At the r2SCAN+rVV10 level, a freestanding (011)-oriented ZrO₂ thin film 12 cation layers thick, cut from the ferroelectric orthorhombic Pca2_1 phase (c-axis polarization, 1×2 surface periodicity, positive face gaining and negative face losing 1 O²⁻ per 76 Å²) (remark: not checked against measurements) shows a surface stress along the cell's 5.27 Å edge (positive if tensile) of -0.45 N/m, a surface stress perpendicular to the cell's 5.27 Å edge (positive if tensile) of 5.18 N/m and a magnitude of the shear surface stress along the cell's 5.27 Å edge of 0.21 N/m.

At the r2SCAN+rVV10 level, a slab model of the monoclinic Hf₀.₅Zr₀.₅O₂ (110) surface (P21/c, free-standing, 8 cation layers) (ordered in alternate Hf and Zr planes, 1×2 simulation cell, zero adsorbate coverage) (remark: not checked against measurements) shows a surface stress along the cell's 5.27 Å edge (positive if tensile) of -2.59 N/m, a surface stress perpendicular to the cell's 5.27 Å edge (positive if tensile) of 1.62 N/m and a magnitude of the shear surface stress along the cell's 5.27 Å edge of 0.23 N/m.